Calculated properties

Compound, Method, Remark, "Formation energy with respect to gaseous BH3, H2O, CH4, HF and H2 [eV]"
BOC(CF3)(CHC(CF3)(O))* on Ir(100), optB88-vdW//rev-vdW-DF2, the same calculation in rev-vdW-DF2 missed its lab check, 5.34